Simulation summary

At the PET-OMat-S (machine-learned potential) level, SrPd₂AsP₃ (#44) (+1.6% biaxial strain parallel to (010)) shows an energy relative to the unstrained cell of 4.270 meV/atom and a mean in-plane stress, positive in tension of 2.013 GPa.
At the r2SCAN level, HfOS (#198) (ε_[001] = +1.5%, uniaxial) shows an energy relative to the unstrained cell of 1.740 meV/atom and a uniaxial stress, positive in tension of 2.435 GPa.